Calculated properties

tetragonal HgCdBe2Se4 in I-4, #82 by WC (remark: doubtful: it includes the strain energy of another functional's geometry) => formation energy from the elements -0.58 eV atom⁻¹